Al₃NiPt₄ in I4/mmm, #139 was studied in HSEsol (remark: doubtful: the cell and its end members may not have kept one structure), where its energy of mixing from NiPt and AlPt in the P4/mmm structure equals -86.61 meV/atom.